Simulation summary

PBE+D3(BJ) gives a sheet of Sb2Te3 (R-3m) (1 layer) a cleavage energy E_cl of 0.5 J/m2.

DFT-LDA gives an ultrathin sheet of rhombohedral ScSbSe2Te (No. 160) (1 ML) a cleavage energy E_cl of 0.5 J/m2.

PET-OMAD-S+D3(BJ) (machine-learned potential) gives an ultrathin sheet of rhombohedral Bi2Te2S (No. 166) (2-layer-thick film) a cleavage energy E_cl of 0.7 J/m2.

CHGNet 0.3.0+D3(BJ) (machine-learned potential) predicts that an ultrathin sheet of CdCl2-type nickel dichloride (3-layer-thick film) has a cleavage energy E_cl of 0.3 J/m2.